{"formula": "rhombohedral MgCd3Te4", "sg": "R3m, No. 160", "xc": "DD-RSH-CAM", "calculated direct gap E_g,dir [eV]": 2.012}
{"formula": "AgAuS2", "sg": "C2/m", "case": "+1.5% biaxial strain in the (010) plane", "xc": "r²SCAN+D3(BJ)", "mean atomic volume [A^3/atom]": 20.5}
{"formula": "orthorhombic LaTaN2O", "sg": "Fmmm, No. 69", "xc": "mBEEF", "hole effective mass (harmonic mean over directions) [mₑ]": 0.304}
{"formula": "tetragonal AgAlGeS4", "sg": "I-4, No. 82", "case": "-1% uniaxial strain along [001]", "xc": "HSE06+BSE", "binding energy E_bind of the lowest momentum-direct exciton [eV]": 0.476, "R at 589 nm [%]": 19.46, "RI at 589 nm": 2.579}
{"formula": "rhombohedral BaCu2Ga", "sg": "R-3m, No. 166", "xc": "HSE06 hybrid DFT", "DOS near E_F (about ±0.2 eV) [states/eV per atom]": 0.367, "average electron speed at the Fermi level [10⁵ m/s]": 7.546}
{"formula": "monoclinic MoOBr2", "sg": "C2/m, No. 12", "case": "+3.6% biaxial strain in the (100) plane", "xc": "r²SCAN+rVV10", "largest O–ligand distance in the first coordination shell [Å]": 1.951, "out-of-plane strain normal to (100) [%]": -3.020}
{"formula": "monoclinic Na2Li2MoO4", "sg": "C2/m, No. 12", "xc": "HSE06 hybrid DFT", "net spin moment [μB per atom]": 0.22}
{"formula": "tetragonal Na3NiO2", "sg": "P4_2/mnm, No. 136", "xc": "DFT (PBEsol)", "net spin moment [μB per atom]": 0.17}
{"formula": "Sn", "sg": "Pm-3m", "xc": "r2SCAN meta-GGA", "DOS near E_F (about ±0.2 eV) [states/eV per atom]": 0.552, "VRH shear modulus G [GPa]": 18.14, "Hill-averaged Young's modulus [GPa]": 48.82, "c44 [GPa]": 6.10, "ν_VRH": 0.346, "experimental value": "Sn (I41/amd): Young's modulus 55 GPa (298 K); Sn (beta (white tin), I41/amd): Poisson's ratio 0.33; Sn (tetragonal, I41/amd): shear modulus 18.4 GPa"}
{"formula": "triclinic Sc2Mo2BC2", "sg": "P1, No. 1", "xc": "r2SCAN meta-GGA", "lattice parameter a [Å]": 5.755, "lattice constant b [Å]": 6.394, "cell length c [Å]": 6.405, "crystallographic density D_x [g/cc]": 5.589, "avg. NN distance r_NN [Å]": 2.143}
{"formula": "orthorhombic BeHgCuS3", "sg": "Imm2, No. 44", "xc": "DFT (PBEsol)", "ΔH_f [eV atom⁻¹]": -0.42}
{"formula": "orthorhombic Rh2Pt7", "sg": "Fmmm, No. 69", "xc": "DFT (PBEsol)", "mean atomic volume [A^3/atom]": 14.7}